reduced-density amorphous InGaZnO4 (ρ = 5.24 g cm⁻³), O atom (bonded to 3 In and 1 Zn; 3.38 Å from the defect) at an O vacancy (charge 0; the missing O was bonded to 2 Ga and 1 Zn; nearest metals Ga at 1.5 Å, Ga at 1.6 Å, Zn at 1.9 Å, Zn at 3.1 Å and Ga at 3.7 Å); HSE06 on r²SCAN geometries (remark: such values missed their lab check; a learned potential made the glass; the sign means little, as η is near 1); quadrupole coupling C_Q of ¹⁷O 2.74 MHz